Calculated properties

Task: estimate the HSE06 hybrid DFT result for UHSBr (space group R3m).
Answer: computed smallest valence-to-conduction band separation at the same k-point 2.70 eV

Q: What does r2SCAN meta-GGA give for Y2AgZnAs2O2 (space group P-4m2)?
A: The magnitude of e²qQ/h at the Zn site is 1.08 MHz, the position of the highest-frequency peak in the zinc NQR spectrum is 0.325 MHz, the V_zz at the As nucleus is 6.89 ×10²¹ V/m², the EFG asymmetry parameter η at the As site is 0.58, the magnitude of e²qQ/h at the As site is 51.8 MHz and the position of the highest-frequency peak in the arsenic NQR spectrum is 27.3 MHz.

Task: estimate the r2SCAN+rVV10 result for Sb3TeI7 (space group P3m1).
Answer: Sb 5s electron count per atom (filled states) 2.0, mean energy of the filled antimony 5s states measured from the valence band edge -8.26 eV, Sb 5p electron count per atom (filled states) 2.5, Te 5s electron count per atom (filled states) 1.9, mean energy of the filled tellurium 5s states measured from the valence band edge -10.46 eV and Te 5p electron count per atom (filled states) 4.2

Q: What does r2SCAN meta-GGA give for CoGeAs (space group P2_1/c)?
A: The atomic volume is 15 Å³/atom.

Task: estimate the r2SCAN+U+rVV10 result for KCoNpCl6 (space group P312).
Answer: shortest Co–Cl distance 2.47 angstrom, shortest Np–Cl distance 2.75 angstrom and shortest K–Cl distance 3.08 angstrom

Task: estimate the r2SCAN+rVV10 result for Ba2TaAs3 (space group Cmce).
Answer: shortest Ta–As distance 2.41 angstrom and shortest Ba–As distance 3.25 angstrom

Task: estimate the r2SCAN+rVV10 result for BiAlSe3 (space group Ama2).
Answer: atomic volume 29 Å³/atom

Task: estimate the r2SCAN meta-GGA result for EuB8O11(OH)4 (space group P21).
Answer: magnetic polarization J 0.28 T

Task: estimate the r2SCAN meta-GGA result for MnFeZn4 (space group P4/mmm).
Answer: atomic volume 14 Å³/atom

Task: estimate the r2SCAN meta-GGA result for Nb2VSn (space group Ama2).
Answer: normalized volume derivative of the magnetic moment, (V/M)(dM/dV) 3.39 and inverse volume compressibility 153 GPa

Q: What does r2SCAN meta-GGA give for LiCuPdO4 (space group Imma)?
A: The E_f is -1.0 eV/atom.

Q: What does r2SCAN meta-GGA give for VPd8Cu2 (space group C2/m)?
A: The D(E_F) is 0.80 per eV per atom.

Task: estimate the r2SCAN+rVV10 result for Rb4NpPu3S8 (space group R-3m).
Answer: m_h (∥ ab) 1.3 m_0 and hole mass parallel to the c-axis 33 m_0

Task: estimate the r2SCAN meta-GGA result for La3SbO3 (space group C2/m).
Answer: hole effective mass along b 0.14 m_0, hole band mass in a direction inclined at 11° to [001] 4.2 m_0 and hole effective mass at 11° from the normal to the bc plane 10 m_0

Q: What does r2SCAN meta-GGA give for NbVNiIr (space group Pmmm)?
A: The ρλ along the worst axis is 11.9 ×10⁻¹⁶ Ω m².

Q: What does r2SCAN meta-GGA give for Ca5PdAg2 (space group Pbam)?
A: The D(E_F) is 0.55 per eV per atom.